DFT results

When Sn5Si3 (P-43m) is calculated with r2SCAN, the Vickers hardness (empirical model) is 5.471 GPa, the polycrystalline longitudinal sound velocity is 4.663 km s⁻¹, the speed of sound (shear waves, polycrystal) is 2.738 km s⁻¹ and the elastic-constant Debye temperature TD is 293.8 K.
When a sheet of SnSb2Te4 (both in-plane lattice constants changed by +3%) is calculated with r2SCAN, the ionization potential (IP) is 5.2 eV.
When Zn3STe2 (Cm) (-1.5% biaxial strain in the (010) plane) is calculated with Stillinger-Weber (force field), the volume per atom is 25 Å^3/atom.
When VYSe2Te2 (No. 187) (in the ScVSe2Te2 lattice) is calculated with LDA, the theoretical band-gap energy is 0.0 eV.
When WSSe (No. 160) is calculated with PBE+D3(BJ), the volume per atom is 19 Å^3/atom.
When W2ZnMgO8 (No. 3) is calculated with MACE-MPA-0 (machine-learned potential), the minimum optical phonon frequency ω_min at the Γ point (imaginary modes negative) is 98.65 cm^-1.
When Co4RuSi10 (No. 71) is calculated with PBE, the minimum optical phonon frequency ω_min at the Γ point (imaginary modes negative) is 71.53 cm^-1.
We ran PBE on Hg2Pt2O7 (No. 227) (under uniaxial strain of -1% in the [001] direction) and found that its total energy per atom referenced to zero strain is 0.745 meV per atom and its stress along the uniaxial loading direction (positive for tension) is -1.742 GPa.